Calculated properties

At the r2SCAN+rVV10 level, tetragonal MgCdSn2As4 (I-4, tetragonal) shows a formation energy of -0.29 eV atom⁻¹.

According to HSE, tetragonal AgZn2AlS4 (I-42m, tetragonal) has a formation energy of -0.93 eV atom⁻¹.

According to HSE, rhombohedral beryllium phosphorus nitride (R-3, rhombohedral) has a formation energy of -0.78 eV atom⁻¹.

At the HSE level, tetragonal silver tetrabromoaluminate (P-42c, tetragonal) shows a formation energy of -1.06 eV atom⁻¹.